DFT results

formula; space group; system; experiment; method; result
Ba₂La₄As₃N₂; I4/mmm, No. 139; -; -; PET-MAD-S 1.6 (machine-learned potential); "elastic constant C44 16.95 GPa; ν (Hill average) 0.326; longitudinal wave velocity of the polycrystalline aggregate 4.059 km/s; polycrystalline transverse sound velocity 2.061 km/s; elastic Debye temperature θ_D 225.9 K"
Pd₁₂In₃Sb; P4/mmm, No. 123; neutral Pd vacancy defect (site 1 of 5), pure-element reservoirs, 32-atom supercell; -; DFT (PBEsol); formation energy 1.41 eV
CuBC₄N₄; P4̄3m, No. 215; -; -; HSE06 hybrid DFT; "optical absorption threshold at 10 per micron 4.873 eV; reflectivity R(λ = 589 nm) 6.577 %; refractive index n (λ = 589 nm) 1.690; imaginary refractive index (589 nm) 0.000; refractive index n (λ = 193 nm) 0.837; imaginary refractive index (193 nm) 0.638"
K₂Bi₈Se₁₃; P1̄, No. 2; -; K2Bi8Se13 (phase not stated): band gap 0.76 eV; LC-ωPBE; "computed largest energy gap near the Fermi level 5.354 eV; computed energy gap between occupied and unoccupied states 5.354 eV"